Q: What does G0W0@r2SCAN give for LiSi2N3 (Cmc21)?
A: The theoretical excess of the least direct gap over the band gap by G0W0, before the exciton is 0.45 eV.

Q: What does G0W0@r2SCAN give for LiPbBr3 (R3c)?
A: The theoretical excess of the least direct gap over the band gap by G0W0, before the exciton is 0.11 eV.